First-principles data

| Compound | System | Method | Remark | Result |
|---|---|---|---|---|
| amorphous HfO2 with 6.7 F per nm² | MoCl5 adsorbed on a full inhibitor layer of butanethiol (bound by BuSH + F* → C4H9S* + HF; 4.2 per nm²), less one molecule per cell,, 1.19 nm² cell | transition-state theory on HSE06-D3(BJ)//r²SCAN+rVV10 | not checked against measurements; one patch of a glass that a learned potential made; the slab has a lower form; with estimated vibrations | molecular desorption activation energy from the local Arrhenius slope at 400 °C 1.11 eV; base-10 logarithm of the rate constant for desorption of the intact molecule in s⁻¹ at 250 °C 7.8; base-10 logarithm of the rate constant for desorption of the intact molecule in s⁻¹ at 400 °C 10.2; base-10 logarithm of the rate constant for desorption of the intact molecule in s⁻¹ at 550 °C 11.8 |
| clean TiN (100) facet | reaction SiMe2(C2H4CF3)(NMe2) → SiMe2(C2H4CF3)* + NMe2* (SiMe2(C2H4CF3)(NMe2) = (dimethylamino)dimethyl(3,3,3-trifluoropropyl)silane), 1.16 nm² supercell | r²SCAN+rVV10 | - | q_Bader of the reacting Ti atom at the transition state 1.91 e; q_Bader of the reacting Si atom at the transition state 2.90 e |